Formula & Symmetry & Functional & Remark & Energy of formation [eV/atom] \\
\hline
Al6WO12 & R-3 & vdW-DF-cx & doubtful: it includes the strain energy of another functional's geometry & -2.9 \\
rhombohedral IrAuS₂ & No. 166 & DFT-PBEsol & - & -0.4 \\
monoclinic Na₂RbGd₃S₆ & No. 12 & DFT-HSE06 & - & -2.0 \\
ZrSn2SiO8 & Cmm2 & DFT (LDA) & doubtful: it includes the strain energy of another functional's geometry & -2.6 \\
LuGa3Al2P6 & P3m1 & DFT-PBEsol & - & -0.5 \\
tetragonal cesium tetrafluoroaluminate (CsAlF₄) & No. 123 & RPA@r²SCAN & - & -3.6 \\
Ta2CuRuNi2Ga2 & C222 & DFT (LDA) & doubtful: it includes the strain energy of another functional's geometry & -0.3 \\
tetragonal Al₂GaPAs₂ & No. 119 & PET-OMat-S (machine-learned potential) & - & -0.5 \\
monoclinic Ga₃Hg₃Sb₂AsTe₃ & No. 8 & optB88-vdW & doubtful: it includes the strain energy of another functional's geometry & -0.2 \\
cubic ordered Mg₀.₂₅Hg₀.₇₅Te & No. 215 & PET-OMAD-S (machine-learned potential) & - & -0.3 \\
trigonal RhBaSbO₆ & No. 149 & optPBE-vdW & - & -1.7 \\
tetragonal Au₃W & No. 129 & DFT-r2SCAN & - & 0.2 \\
triclinic SnZrVWS₈ & No. 2 & DFT-r2SCAN & - & -0.9 \\
tetragonal PtRh₂Zn & No. 139 & DFT-r2SCAN & - & -0.2 \\
monoclinic AlBi₂O₄F & No. 12 & SevenNet-0 (machine-learned potential) & - & -1.9 \\
monoclinic NbOCl₂Br & No. 12 & DFT-r2SCAN & doubtful: it includes the strain energy of another functional's geometry & -1.8 \\